DFT results

When one impact of a neutral 25 eV Xe atom on bare Si(100), with buckled dimers (p(2×2)) (incident along the normal, aimed at a point 0.1 Å from the highest Si atom, on a line that passes 0.10 Å from Si at the top and 1.82 Å from Si 1.4 Å below the top, slab at 0 K, at the moment of the greatest force on the projectile) is calculated with r2SCAN molecular dynamics (remark: the slab is thin for this impact; one trajectory, not a mean), the projectile position along the inward surface normal, with the highest host atom as zero is -1.48 Å.

We ran r2SCAN molecular dynamics on one impact of a neutral 50 eV Xe atom on pristine monoclinic HfO2(-111) (θ = 0°, aim point 0.1 Å from the topmost Hf atom, impact parameters 1.69 Å to O at the top and 0.10 Å to Hf at 0.9 Å below the top, T = 0 K, depth positive below the host's topmost atom and negative above) (remark: one trajectory, not a mean) and found that its projectile depth position (t = 1.3 fs) is -3.84 Å, its projectile depth position (t = 8.9 fs) is -3.19 Å, its projectile depth position (t = 16.5 fs) is -2.54 Å, its projectile depth position (t = 24.1 fs) is -1.89 Å, its projectile depth position (t = 31.9 fs) is -1.24 Å and its projectile depth position (t = 41.3 fs) is -0.65 Å.

When one impact of a neutral 5 eV Cl atom on bare Cu(111) (incident along the normal, on a line that passes 0.71 Å from Cu at the top and 1.90 Å from Cu at the top, slab at 0 K, depths below the host's highest atom, negative above it) is calculated with r2SCAN molecular dynamics (remark: one trajectory, not a mean), the projectile depth position (t = 70.9 fs) is -1.79 Å, the projectile depth position (t = 87.8 fs) is -2.17 Å, the projectile depth position (t = 166.3 fs) is -2.34 Å, the projectile depth position (t = 261.7 fs) is -1.81 Å, the projectile depth position (t = 382.4 fs) is -1.77 Å and the projectile depth position (t = 495.4 fs) is -2.37 Å.

We ran r2SCAN molecular dynamics on one impact of a neutral 25 eV Ar atom on initially bare W(110), after adding 7.1 Cl per nm² (incident along the normal, aimed at a point 0.1 Å from the highest atom, which is Cl, on a line that passes 0.08 Å from Cl 1.9 Å above the top and 1.30 Å from W 0.1 Å below the top, slab at 0 K, depths below the host's highest atom, negative above it) (remark: one trajectory, not a mean) and found that its projectile depth position (t = 78.7 fs) is -3.31 Å, its projectile depth position (t = 104.5 fs) is -3.82 Å, its projectile depth position (t = 125.9 fs) is -4.30 Å, its projectile depth position (t = 148.3 fs) is -4.81 Å, its projectile depth position (t = 170.6 fs) is -5.31 Å and its projectile depth position (t = 192.9 fs) is -5.81 Å.

We ran r2SCAN molecular dynamics on one impact of a neutral 50 eV Ar atom on Si0.5Ge0.5(100)-p(2×2) (clean, buckled dimers) (0° incidence, aimed 0.1 Å from the midpoint of the widest opening between the uppermost atoms, line of flight 0.51 Å from a Ge atom lying 2.9 Å beneath the top and 1.52 Å from another Ge atom lying 4.3 Å beneath the top, T_slab = 0 K, depths below the topmost host atom (negative above)) (remark: the slab is thin for this impact; one trajectory, not a mean) and found that its projectile depth position (t = 28.8 fs) is 1.84 Å, its projectile depth position (t = 53.6 fs) is 1.93 Å, its projectile depth position (t = 85.5 fs) is 0.59 Å, its projectile depth position (t = 115.4 fs) is -1.26 Å and its projectile depth position (t = 144.4 fs) is -3.12 Å.